Simulation summary

When a-As28Ge8Se24Te40 is calculated with r2SCAN with HSE06's shift (remark: a learned potential made the glass), the refractive index at 1550 nm is 3.591.
We ran r2SCAN with HSE06's shift on a-Ti0.85W0.08Zr0.07O2.08 (remark: a learned potential made the glass) and found that its computed Tauc gap is 3.98 eV and its refractive index at 633 nm is 2.379.
When a-Hf0.71Lu0.18Zr0.11OxNy (N/(N+O) = 0.5) is calculated with r2SCAN with HSE06's shift (remark: a learned potential made the glass), the computed Tauc gap is 3.14 eV and the refractive index at 633 nm is 2.445.
We ran r2SCAN+rVV10 on a-SiOxNy (N/(N+O) = 0.14) (remark: a learned potential made the glass) and found that its density is 2.366 g/cm³, its Young's modulus is 93.5 GPa, its mean coordination of the cations is 3.99, its mean bond length is 1.643 Å and its formation energy is -2.64 eV/atom.
When amorphous Zr50Ti40Bi10 oxide is calculated with r2SCAN with HSE06's shift (remark: a learned potential made the glass), the computed Tauc gap is 4.19 eV.
When a-Si0.58B0.26Al0.08Zr0.08O1.83 is calculated with r2SCAN with HSE06's shift (remark: a learned potential made the glass), the computed Tauc gap is 6.32 eV and the refractive index at 633 nm is 1.529.
We ran r2SCAN with HSE06's shift on a-Al0.62Ti0.26Sr0.12O1.57 (remark: a learned potential made the glass) and found that its computed Tauc gap is 4.50 eV and its refractive index at 633 nm is 1.878.
We ran HSE06 on a-As24Ge11.5Sb13Se25.8Te25.8 (remark: a learned potential made the glass) and found that its computed gap without tail states is 1.63 eV.
When a-Si0.62B0.23Al0.15OxNy (N/(N+O) = 0.2) is calculated with r2SCAN+rVV10 (remark: a learned potential made the glass), the density is 2.327 g/cm³, the Young's modulus is 82.1 GPa, the mean coordination of the cations is 3.73, the mean bond length is 1.625 Å and the formation energy is -2.45 eV/atom.
When amorphous Zr50B21Mo18Ti11 is calculated with r2SCAN (remark: a learned potential made the glass), the density is 6.642 g/cm³, the mean bond length is 2.910 Å and the formation energy is -0.0880 eV/atom.
We ran r2SCAN with HSE06's shift on amorphous Ge25As5S40Te30 (remark: a learned potential made the glass; this method failed a lab check: Tauc gap, between like materials) and found that its computed Tauc gap is 1.05 eV.
We ran r2SCAN on a-Ti0.89Si0.11O2 (remark: a learned potential made the glass) and found that its static dielectric constant is 26.3.
We ran r2SCAN+rVV10 on a-Si–C–N–H (50 at.% Si, 10 at.% C, 31 at.% N and 9 at.% H, density 2.604 g/cm³) (remark: a learned potential made the glass) and found that its Young's modulus is 190 GPa, its mean bond length is 1.912 Å, its formation energy is -0.459 eV/atom and its pressure is -3.3 GPa.
We ran r2SCAN+rVV10 on a-Zr0.5Ti0.43Ba0.07O1.93 (remark: a learned potential made the glass) and found that its density is 4.822 g/cm³, its Young's modulus is 105 GPa, its mean coordination of the cations is 6.33, its mean bond length is 2.134 Å and its formation energy is -3.50 eV/atom.
When amorphous Ge23Sb21Se56 is calculated with r2SCAN+rVV10 (remark: a learned potential made the glass), the density is 4.857 g/cm³, the Young's modulus is 21.6 GPa, the mean coordination is 2.70, the mean bond length is 2.527 Å and the formation energy is -0.158 eV/atom.
We ran r2SCAN with HSE06's shift on a-N0.53B0.28Si0.19 (density 3.127 g/cm³) (remark: a learned potential made the glass; this method failed a lab check: refractive index) and found that its refractive index at 633 nm is 2.194.